First-principles data

According to MS-PBEl, MoWSi2C4 in P3m1 has a density of electronic states g(E) within roughly 0.2 eV on either side of the Fermi level of 0.427 states/eV per atom.
At the GGA-PBEsol level, Rh3Zn2Sb in P-3m1 (+1% uniaxial strain along [11-20]) shows a density of electronic states g(E) within roughly 0.2 eV on either side of the Fermi level of 0.551 states/eV per atom, a strain energy of 0.720 meV per atom and a σ (uniaxial, tension positive) of 1.566 GPa.